Calculated properties

With transition-state theory with Eckart tunneling on r²SCAN-D4//ωB97X-D3(BJ), we obtain for the gas-phase protolysis Al(CH3O)(CH3)Cl + CH3OH → Al(CH3O)2Cl + CH4 (remark: the same calculation in ωB97M-V missed its lab check on rates; overstated, as the saddle lies below the reactants) a common logarithm of the high-pressure limiting rate coefficient in cm³ molecule⁻¹ s⁻¹ at 100 °C of -10.6, a common logarithm of the high-pressure limiting rate coefficient in cm³ molecule⁻¹ s⁻¹ at 200 °C of -11.4, a common logarithm of the high-pressure limiting rate coefficient in cm³ molecule⁻¹ s⁻¹ at 300 °C of -12.0 and a common logarithm of the high-pressure limiting rate coefficient in cm³ molecule⁻¹ s⁻¹ at 400 °C of -12.3.
Calculations on dissolved Ni in MoC in P-6m2, hexagonal (chemical-potential range limited by precipitation of the pure elements or by vacancies forming spontaneously, without other compounds as competing phases) with PBEsol on r²SCAN geometries (remark: the same calculation in r2SCAN missed its lab check) yield a Q (V_Mo mechanism, equilibrium, Mo-rich, from the most stable site) of 8.84 eV, a Mo-rich equilibrium activation enthalpy of diffusion via V_C, with its most stable site as the zero of energy of 4.45 eV, a C-rich equilibrium activation enthalpy of diffusion via V_Mo, with its most stable site as the zero of energy of 8.39 eV and a Q (V_C mechanism, equilibrium, C-rich, from the most stable site) of 5.80 eV.
Calculations on the F–Y complex (F_O–Y_Ge) in alpha-quartz GeO2 in P3121, trigonal (charge 0, atom: O with 1 Ge at 1.71 Å and 1 Y at 2.08 Å, 2.1 Å from the defect) with r²SCAN ΔSCF (remark: such values missed their lab check) yield an O 1s XPS chemical shift relative to the defect-free host of -1.57 eV, an initial-state component of the oxygen 1s XPS chemical shift, referenced to the defect-free host of -1.46 eV and a ΔEB(O 1s) due to final-state effects (vs. the pristine host) of -0.11 eV.
With HSE06 on r²SCAN geometries, we obtain for a Ga atom (bonded to 4 O; 3.44 Å from the defect) at an O vacancy (charge +2; the missing O was bonded to 2 In and 1 Zn; nearest metals Zn at 2.3 Å, In at 2.3 Å, In at 2.8 Å, In at 3.1 Å and In at 3.2 Å) in amorphous In-Ga-Zn oxide (In:Ga:Zn = 2:1:3) (remark: such values missed their lab check; a learned potential made the glass) a C_Q(⁷¹Ga) of 15.8 MHz.
With r²SCAN, we obtain for oxygen incorporated interstitially at the coincidence phase boundary between (001)-oriented TiSi2 in the C54 structure and N-terminated, (111)-oriented TiN (solute density one per 1.38 nm², 7:19 coincidence cell, 4.2° rotation, TiN strained by -3.1% and -3.6%, cell setting with a shortest and c longest) (remark: not checked against measurements; an idealized interface, with no sites tried inside the TiN) a ΔE_seg for the preferred segregation site, vs an interstitial site in bulk TiSi2 (<0 = bound) of -2.60 eV.
Calculations on a Zn atom (bonded to 5 O at 2.03 to 2.20 Å) in amorphous In-Zn oxide (In:Zn = 5:1) (defect-free, quenched sample 3) with HSE06 on r²SCAN geometries (remark: such values missed their lab check; a learned potential made the glass) yield a nuclear quadrupole coupling constant C_Q of ⁶⁷Zn of 18.4 MHz.
Calculations on (2×1) Ge(100) with H on every dimer atom, one each, after 0.8 nm⁻² of the H is displaced by F (surface unit cell of 1.28 nm²) with HSE06//r²SCAN+rVV10 (remark: r2SCAN+rVV10 missed its lab check on level shifts) yield an E_VBM − E_vac for the upper half of the slab of -5.40 eV and a CBM of the slab's upper half vs. vacuum of -3.64 eV.
Calculations on the band of the symmetric Ru-C stretch of CH bonded to two C and Ru (one mode per cell) at the reacting site after the step O-H* + RuCp2 → O-Ru(C5H5)* + CpH on hydroxylated monoclinic HfO2(-111), with 2.3 terminal OH and 2.3 bridging OH per nm² (1.3 nm² cell) with GGA-PBEsol (remark: such values missed their lab check in r2SCAN+rVV10; the product may have lower forms) yield a ν̃_harm of 404 cm⁻¹.
With GGA-PBEsol, we obtain for polar orthorhombic (Pca21) ZrO2 with V on 6.25% of the cation sites and N on 3.12% of the anion sites (stress-free, one quasi-random Zr30V2O62N2 cell, single domain, axis 1 the long one and 3 along the polarization as counted from fluorite) (remark: not checked against measurements; functionals disagree widely) an e33 of -1.71 C/m².
Calculations on one H atom on free-standing graphene with a six-atom hole (one ring) whose 6 rim atoms each carry one H (in its as-landed position) with RPBE-D3(0) on r²SCAN+rVV10 geometries yield a total magnetic moment μ_tot (spin contribution) of 1 μ_B.
With HSE06+D3(BJ)//r²SCAN+rVV10, we obtain for a single Os atom adsorbed on the pristine β-Si3N4(0001) surface (remark: the same calculation in r2SCAN+rVV10 missed its lab check on metal adatoms; the surface is metastable, as it has a lower form) an E_ads (vs. isolated atom, negative = bound) of -5.921 eV.
Calculations on the Ar interstitial in TiSi2 in Fddd, orthorhombic (Ar kicks one Si atom off its site and occupies it, Ar pressure of 1 bar, assuming no compound formation) with r²SCAN (remark: not checked against measurements; the small cell strains the interstitial, raising its energy) yield a common logarithm of the equilibrium Ar-to-host atom ratio in solid solution at 100 °C of -121.0, a common logarithm of the equilibrium Ar-to-host atom ratio in solid solution at 400 °C of -70.1 and a common logarithm of the equilibrium Ar-to-host atom ratio in solid solution at 800 °C of -46.5.
With r²SCAN+rVV10, we obtain for the etch step (*C)2(*CF)CF + HF(g) → (*C)2CF2 + *CHF (HF breaking the C-C dimer bond) on diamond(100)-(2×1), with one F on each dimer atom (1.01 nm² supercell) (remark: its k-points omit Γ, so the gap may be too wide) an E_HOMO (slab, before reaction, vs. vacuum) of -8.62 eV and an energy of the lowest unoccupied state of the initial slab, referenced to vacuum of -4.48 eV.
With HISS, we obtain for the N–O complex (N_C–O_C) in 4H-SiC (both defect sites at hexagonal (h) C positions, net magnetization 0 μB in charge state +3 and 1 μB in charge state +2) (remark: the pair isn't bound at some charges; one vibration describes it poorly; such barriers missed their lab check, and real ones can be far lower) a classical hole capture barrier at charge +2 from the configuration coordinate diagram of 0.32 eV.
Calculations on the surface reaction Al(C2H5)3Cl* → Al(C2H5)3* + Cl* on aluminum-terminated D023-ZrAl3(110) with RPBE//rev-vdW-DF2 (remark: this method puts whole depositions too far uphill) yield a reaction energy at infinite separation of the adsorbed species of -0.07 eV.
Calculations on Sb at the coincidence interface of Cu(111) with N-terminated TiN(111) (one solute atom per 0.66 nm², matched at 4:3 surface cells, rotated by 30°, TiN strained by -2.4% and -2.4%) with GGA-PBEsol (remark: the same calculation in r2SCAN missed its lab check; an idealized interface, with no sites tried inside the TiN) yield a ΔW_sep per solute atom (Rice-Wang), solute on the TiN fracture surface, negative for embrittlement of -2.48 eV.
Calculations on N_O defect near the interface between amorphous HfO2 and the amorphous InGaZn4O7 beneath it (at a depth of 1.7 Å in amorphous HfO2 from interface 2, 3-fold coordinated by Hf) with HSE (remark: one site in one model) yield a net spin moment, q = +5 of 0.00 μ_B, a shortest bond length of the N atom, to O, charge state +5 of 1.207 Å and a net atomic charge on the N atom from IAO population analysis, charge state +5 of 0.32 e.
With harmonic transition-state theory on rev-vdW-DF2, we obtain for H loss from adsorbed NH3 to give NH2* and H* on Rh(211) after preadsorption of 1.7 C5H5 per nm² (1.78 nm² surface supercell) (remark: this method missed its lab check on clean surfaces' barriers; the search may have missed a lower arrangement of the layer; any barrier to entering the layer is left out) a base-10 logarithm of the reaction probability per incident gas molecule at 300 °C, if not blocked by the layer of -0.8.
With r²SCAN-D4//ωB97X-D3(BJ), we obtain for the vapor-phase abstraction reaction of In(CH3)3 with bromine atoms producing In(CH2)(CH3)2 and HBr a molar reaction enthalpy ΔrH at T = 298 K of 36.5 kJ mol⁻¹.
Calculations on a parallel bilayer of H-WTe2 in AbA AbA stacking (sites labeled bottom to top, uppercase for anions and lowercase for cations) with rev-vdW-DF2 (remark: not checked against measurements; sensitive to the choice of valence shells) yield a stacking energy relative to AbA BcB of 89.13 meV per unit cell and a d_int (distance between the layers' facing atomic planes) of 4.175 Å.
With HSE, we obtain for the Ge–Nb complex (Ge_Zr–Nb_Zr) in monoclinic ZrO2 (lowest-energy structure taken separately for each charge) (remark: the supercell may bias an open shell's anisotropy; not checked against measurements) a minimum principal component of the elastic dipole tensor, charge state -2, Fermi level at the valence band maximum (positive for expansion) of 3.5 eV, a middle eigenvalue of the elastic dipole tensor, charge state -2, EF at the valence band maximum (positive for lattice expansion) of 4.9 eV and a largest elastic dipole eigenvalue at charge -2, Fermi energy at the valence-band maximum (positive if the lattice expands) of 14.7 eV.
With DD-RSH-CAM, we obtain for Na on Si's site in Si2ON2 in Cmc21 (remark: this charge state isn't settled) a Na off-site displacement, q = -1 of 2.26 Å.
With r²SCAN, we obtain for Rh2Si in Pnma, orthorhombic (structure type Co2Si, lattice parameters b < a < c, [100] tensile test under uniaxial stress conditions) an E_strain at tensile strain ε = 15% of 59.8 meV/atom, an E_strain at tensile strain ε = 17.5% of 80.1 meV/atom, an E_strain at tensile strain ε = 18.8% of 90.9 meV/atom, an E_strain at tensile strain ε = 20% of 101.6 meV/atom and an E_strain at tensile strain ε = 22.5% of 121.4 meV/atom.
Calculations on a C atom (bonded to 3 H and O) of intact adsorbed MeOH on bare GaN(10-10) (coverage 1.01 per nm²) with r²SCAN ΔSCF on r²SCAN+rVV10 geometries (remark: its lab check passed, but had no case like this; at best metastable, as a reacted form is lower) yield a C 1s binding energy (referenced to the vacuum level of the adsorbate-free surface, calibrated to one measured line) of 292.16 eV.
With PBEsol ΔSCF on r²SCAN geometries, we obtain for the Al–C complex (Al_B–C_N) in hexagonal BN (at the measured lattice, charge +1, atom: Al with 3 N at 1.78 to 1.98 Å and 1 C at 1.91 Å, part of the defect) (remark: such values missed their lab check, which had only other elements; less sure, as charge may have moved towards the hole) a ΔEB(Al 2p) relative to Al_B (q = 0) of 1.27 eV.
Calculations on aqueous dissociation ([Hg(C2H7NO)(H2O)3]^2+ = [Hg(C2H7NO)(OH)]^+ + 2 H2O + H^+) (ligand, in any protonation state: ethanolamine) with DLPNO-CCSD(T)/CBS//B3LYP-D4 plus ωB97M-V/SMD solvation with no outer waters and a literature proton hydration energy (remark: the same calculation in ωB97M-V/SMD missed its lab check; the method's mean absolute error on like measurements is 4.4 log units) yield an acid dissociation constant (pKa) at 25 °C of -7.3.
Calculations on an N dangling bond (backed by two Si and one Al) with added F near the interface of Si3N4 on the polar faces of Al0.25Ga0.75N (1.1 Å into the amorphous Si3N4 from interface 1, the metal face, (0001), of Al0.25Ga0.75N against Si3N4) with HSE (remark: one site in one model; the site was built around H, so may be tight; a lower structure may be missing; the passivant doesn't stay bonded at the defect; the defect moves or rebonds away from this site; not checked against measurements) yield a binding energy Eb referenced to an isolated F atom, positive for a bound state, with the defect charge unchanged at -1 of 1.89 eV, a F binding energy relative to the gas-phase atom (positive when bound, EF midway between the VBM and CBM of Al0.25Ga0.75N) of 1.89 eV and an energy gain on capture of a neutral F atom from vacuum (Fermi level at the Al0.25Ga0.75N conduction-band minimum, positive if exothermic) of 3.72 eV.
With transition-state theory on HSE06-D3(BJ)//r²SCAN+rVV10 with a ωB97M-V cluster correction, we obtain for the etch step (*Ge)2SiCl2 + Cl2(g) → (*Ge)SiCl3 + *GeCl (Cl2 breaking the Si-Ge back bond; once the site has reacted with 1 Cl2) on Si0.5Ge0.5(100)-(2×1), with one Cl on each dimer atom (at the Si that starts bonded to Cl at 2.03, Cl at 2.09, Ge at 2.37 and Ge at 2.43 Å, whose 2.43 Å bond breaks, 1.22 nm² cell) (remark: r2SCAN+rVV10 missed its lab check on barriers; a lower path may exist; includes the strain of a crowded layer; one random arrangement of the alloy) a log10 of the reaction rate per free site in s⁻¹ from the gas phase at 1 Torr and 25 °C of -8.6, a log10 of the reaction rate per free site in s⁻¹ from the gas phase at 1 Torr and 250 °C of -4.0, a log10 of the reaction rate per free site in s⁻¹ from the gas phase at 1 Torr and 600 °C of -1.3, a base-10 logarithm of the first-order rate constant in s⁻¹ for reaction of the adsorbed reactant at 25 °C of -2.0 and a base-10 logarithm of the first-order rate constant in s⁻¹ for reaction of the adsorbed reactant at 250 °C of 4.0.
Calculations on gaseous Ru(EtCp)(CO) (name: carbonyl(ethylcyclopentadienyl)ruthenium) with G0W0@ωB97X-D3(BJ)//ωB97X-D3(BJ) (remark: not checked against measurements) yield a binding energy of occupied level 1, counted from the highest, with levels of like energy grouped of 6.4 eV, a binding energy of occupied level 2, counted from the highest, with levels of like energy grouped of 7.1 eV, a binding energy of occupied level 3, counted from the highest, with levels of like energy grouped of 7.5 eV, a binding energy of occupied level 4, counted from the highest, with levels of like energy grouped of 7.7 eV, a binding energy of occupied level 5, counted from the highest, with levels of like energy grouped of 8.2 eV and a binding energy of occupied level 6, counted from the highest, with levels of like energy grouped of 8.5 eV.
Calculations on surface decomposition of AlH2F* to AlHF* + H* on the Al termination of NiAl(100) with harmonic transition-state theory on r²SCAN+rVV10//rev-vdW-DF2 (remark: the same calculation in rev-vdW-DF2 missed its lab check on barriers) yield a log₁₀ of the forward rate constant kf (s⁻¹) at 200 °C of 8.5, a log₁₀ of the forward rate constant kf (s⁻¹) at 300 °C of 9.3, a log₁₀ of the forward rate constant kf (s⁻¹) at 400 °C of 10.0, a log10(k_rev/s⁻¹) at 300 °C, per site at unit coverages of 8.0 and a reactive sticking coefficient at 300 °C (log10) of 0.0.
Calculations on interstitial oxygen near the interfaces of a Hf0.5Zr0.5O2/SiO2 bilayer dielectric on Si(001) (0.7 Å into the amorphous SiO2 from interface 2, the first interface of SiO2 with Hf0.5Zr0.5O2, bonded to 1 Hf + 2 Zr at charge 0, bonded to 1 Hf + 2 Si at charge -2) with TASK (remark: one site in one model; shallow levels aren't counted; its depth differs with its charge) yield a stable charge q for EV ≤ EF ≤ EC of Si of -2 e.
Calculations on an O atom (bonded to 2 Ga and 1 Zn; 2.73 Å from the defect) at an O vacancy holding one H (charge -1; as H on metal; the missing O was bonded to 2 In, 1 Ga and 1 Zn; nearest metals Zn at 1.9 Å, In at 2.3 Å, In at 2.3 Å, Ga at 2.5 Å and In at 3.4 Å) in amorphous In-Ga-Zn-O (In:Ga:Zn = 1:2:1) with HSE06 on r²SCAN geometries (remark: such values missed their lab check; a learned potential made the glass; it may ionize in a larger cell; metals trap two of the electrons, and in HSE06 such forms are almost never as stable as charge +1) yield a ¹⁷O quadrupolar coupling constant C_Q of 4.38 MHz.